{"formula": "tetragonal RhCdGe₃", "sg": "I4mm", "xc": "PET-OMat-S (machine-learned potential)", "polycrystalline shear modulus in the Voigt-Reuss-Hill approximation [GPa]": 14.58, "Hill-averaged Young's modulus [GPa]": 41.19, "elastic stiffness c11 [GPa]": 86.95, "elastic stiffness c12 [GPa]": 72.35, "elastic stiffness c13 [GPa]": 61.12, "elastic stiffness c33 [GPa]": 154.7}
{"formula": "tetragonal Ru₂BiRbO₆", "sg": "P4/mmm", "xc": "GGA-PBE", "mean atomic volume [Å³ per atom]": 12.5}
{"formula": "tetragonal Bi₃Sr₂Rb₅", "sg": "I4/mmm", "xc": "r²SCAN", "ΔE_f [eV per atom]": -0.69}
{"formula": "rhombohedral MgSnSe₂", "sg": "R-3m", "xc": "GGA-PBEsol", "lowest zone-center optical phonon frequency (negative if imaginary) [cm⁻¹]": 69.16}
{"formula": "AlGeSiO6", "sg": "P2", "case": "-0.8% biaxial strain in the (001) plane", "xc": "GGA-PBEsol", "electronic DOS in a window of about ±0.2 eV centered on the Fermi energy [states/eV per atom]": 0.752}
{"formula": "monoclinic Ru₂NbZrSi₂", "sg": "Pm", "xc": "r²SCAN", "cell length a [Å]": 6.553, "lattice constant b [Å]": 3.754, "c lattice constant [Å]": 11.19, "ρ_calc [g/cm^3]": 8.011, "average nearest-neighbor distance [Å]": 2.539, "conventional-cell β [deg]": 90.40}
{"formula": "rhombohedral Al₂O₃", "sg": "R3m", "case": "biaxial ε_∥ = -1%, (0001) plane", "xc": "GGA-PBE", "cell length a [Å]": 3.010, "c lattice constant [Å]": 17.61, "ρ_calc [g/cm^3]": 3.675, "average nearest-neighbor distance [Å]": 1.876, "distance from oxygen to the closest atom in its first coordination shell [Å]": 1.738, "first-shell O bond distance (max.) [Å]": 1.998, "measured": "unstrained Al2O3 (corundum, R-3c): density = 4 g/cm³ (298 K)"}
{"formula": "monoclinic In₂SrBaO₅", "sg": "Cc", "case": "+1% strain applied along the [100] axis", "xc": "GGA-PBE", "remark": "doubtful", "reciprocal of the direction-averaged inverse hole effective mass [m_0]": 0.763}
{"formula": "monoclinic Ti₃WO₈", "sg": "P2/m", "case": "under +0.75% shear between [010] and [001]", "xc": "GGA-PBEsol", "average nearest-neighbor distance [Å]": 1.940, "distance from oxygen to the closest atom in its first coordination shell [Å]": 1.908, "first-shell O bond distance (max.) [Å]": 2.021}
{"formula": "MgO", "sg": "Fm-3m", "case": "+1.6% biaxial strain in the (001) plane", "xc": "GGA-PBEsol", "static ε_r": 11.0, "measured": "unstrained MgO (Fm-3m): static permittivity = 9.7 (298 K)"}
{"formula": "cubic BiSi₃", "sg": "Im-3m", "case": "biaxial ε_∥ = +1%, (001) plane", "xc": "r²SCAN", "electronic DOS in a window of about ±0.2 eV centered on the Fermi energy [states/eV per atom]": 0.533, "strain-induced change in total energy [meV atom⁻¹]": 2.340, "average in-plane stress (tensile positive) [GPa]": 1.895}
{"formula": "Pb2TaTiO6", "sg": "Fm-3m", "xc": "MACE-MPA-0 (machine-learned potential)", "ΔE_f [eV per atom]": -2.35}
{"formula": "orthorhombic Ga₂Hg₂Mn", "sg": "Fmmm", "case": "in the unit cell of MnHg₂Sn₂", "xc": "vdW-DF-C09", "net magnetization [Bohr magnetons per atom]": 0.27}
{"formula": "CdCoO2", "sg": "P-4m2", "case": "-1% uniaxial strain along [110]", "xc": "GGA-PBE", "net magnetization [Bohr magnetons per atom]": 0.00}
{"formula": "MgZn4O5", "sg": "C2/m", "case": "-1% biaxial strain in the (001) plane", "xc": "GGA-PBEsol", "lowest zone-center optical phonon frequency (negative if imaginary) [cm⁻¹]": 125.4, "average high-frequency dielectric constant": 4.878, "directionally averaged long-wavelength refractive index": 2.209}
{"formula": "orthorhombic HfZrPb₂O₆", "sg": "Pmm2", "case": "-0.8% strain applied along the [001] axis", "xc": "GGA-PBE", "mean atomic volume [Å³ per atom]": 14.7}